c-In2O3, nearest-neighbor Al_In–Mo_In pair, charge +2, spin 1/2, on the In site with 6 O at a mean 2.18 Å and the In site with 6 O at a mean 2.19 Å, about C1 symmetry, nucleus: Mo with 6 O at 1.81 to 2.24 Å, part of the defect and with the most spin | PBEsol on HSE06 geometries (remark: transition-metal guests' couplings missed their lab check; the orbital term is left out, and may be large) | isotropic ⁹⁵Mo hyperfine coupling a 50.7 MHz | axial ⁹⁵Mo hyperfine coupling b (A∥ = a + 2b) 28.0 MHz
4H-SiC (P63mc), interstitial Mo, 4H polytype, charge +1, spin 1/2, about C3v symmetry, nucleus: Mo with 6 Si at 2.19 to 2.57 Å and 6 C at 2.19 to 2.31 Å, part of the defect and with the most spin | HSE06 (remark: transition-metal guests' couplings missed their lab check; the orbital term is left out, and may be large) | isotropic ⁹⁵Mo hyperfine coupling a 59.5 MHz | axial ⁹⁵Mo hyperfine coupling b (A∥ = a + 2b) -19.2 MHz